Computed values

Calculations on BaTeSeS (Pmm2, orthorhombic) with r²SCAN (remark: doubtful: the cell and its end members may not have kept one structure) yield an energy of mixing ΔE_mix (reference states: BaTeSe2 and BaTeS2, both in space group P4mm) of 13.13 meV per atom.